Calculated properties

With MS2, we obtain for the (100) surface of HfO2 [P42/nmc] (3.6 Å film) (remark: doubtful: it includes the strain energy of another functional's geometry) a surface energy of 1.0 J/m².